DFT results

BaLaPd2Ga2 [P-3m1], Au substituting for Pd, 1 in 8
functional: r2SCAN
a: 4.508 Å
lattice constant c: 8.577 Å
average distance from the dopant site to its 3 nearest neighbors: 2.663 Å
volumetric strain based on volume per atom: 0.509 %

Sc$_4$C$_2$SbTe [No. 187], neutral Te monovacancy (V$_{Te}$), 32-atom simulation cell
functional: MS-PBEl
near-Fermi-level density of states (DOS, window half-width ≈ 0.4 eV): 0.384 states/eV per atom

In$_{15}$PdSb$_{16}$ [No. 217]
functional: HSE06
remark: doubtful
maximum site-projected spin moment: 0.480 Bohr magnetons

K$_2$PtH$_4$ [No. 136], (100) surface plane, t$_{film}$ = 11.1 Å
functional: TM
electron affinity (EA): 1.72 eV

RuNi3Si8 [Fmmm], Ga substituting for Si, 1 in 16
functional: r2SCAN
substitutional energy: 0.19 eV

Co$_3$AgCu$_2$ [No. 6]
functional: r2SCAN
magnetic moment: 0.93 μB/atom

L21 ScNi$_2$Ga, (110) surface plane, t$_{film}$ = 6.3 Å
functional: PBEsol
near-Fermi-level density of states (DOS, window half-width ≈ 0.2 eV): 0.704 states/eV per atom

Zn$_2$SeTe [No. 122], (110) surface plane, t$_{film}$ = 18.6 Å
functional: PBEsol
surface formation energy: 0.37 J/m^2

rhombohedral trinickel carbide, substitutional Re impurity at the Ni site (Re$_{Ni}$), 1/24 substitution
functional: PBEsol
substitutional energy: 0.81 eV

Mg2IrSi2 [P4/mbm], neutral Si vacancy, 40-atom cell
functional: r2SCAN
average outward relaxation of the first-neighbor shell around the defect: -0.048 Å
largest atomic shift in the host crystal: 0.274 Å

Nb2WMo2S10 [Cm], sheet, 1 layer
functional: r2SCAN+D3(BJ)
E$_f$: -1.04 eV/atom

MgSn2 [R32], neutral Sn-on-Mg antisite, 24-atom cell
functional: LDA
remark: doubtful
near-Fermi-level density of states (DOS, window half-width ≈ 0.4 eV): 0.414 states/eV per atom

MnCuO$_2$ [No. 98]
functional: HSE06
remark: doubtful
calculated band-gap energy: 0.73 eV

AgZn$_2$AlSe$_4$ [No. 121], substitutional Ga impurity at the Al site (Ga$_{Al}$), 1/5 substitution
functional: r2SCAN-L
calculated maximum gap around the Fermi energy: 1.312 eV
calculated energy separation between the highest filled and lowest empty states: 1.312 eV

TlHfS$_2$F [No. 11], (010) surface plane, t$_{film}$ = 5.5 Å
functional: HSE06
ionization potential: 5.90 eV

Zn$_3$CdSi$_4$As$_8$ [No. 5]
functional: MS1
CBM effective mass: 0.14 m₀